With r²SCAN+rVV10, we obtain for AgAlP2S6 in C2 an exfoliation energy of 16.7 meV Å⁻².
Calculations on CaZnHf2O6 in R-3 with DFT-HSE06 yield a computed minimum direct band gap of 6.09 eV.